Computed values

GW (G0W0 from r²SCAN) predicts that Hf$_3$SnO$_8$ (Cmmm) has a calculated band-gap energy of 3.66 eV.